DFT results

a learned potential, on a structure that the potential relaxed and DFT didn't predicts that KNaOs₂O₆ [No. 225] has a V_MLIP (MLIP-relaxed geometry, not DFT-relaxed) of 11.40 Å^3/atom, an energy of formation ΔE_f from a machine-learned interatomic potential at the geometry optimized with that potential rather than DFT of -1.303 eV/atom and a ΔE_MLIP vs. competing phases (MLIP-relaxed, not DFT-relaxed) of 68 meV atom⁻¹.
DFT (r2SCAN) predicts that GdIn₂O₄ [No. 166] has a maximum magnetic moment on an individual atom of 6.86 Bohr magnetons, a volume magnetization μ_0M of 0.00 T and a magnetic energy difference ΔE = E_other − E_FM (lowest-energy other order) of -5 meV per magnetic atom.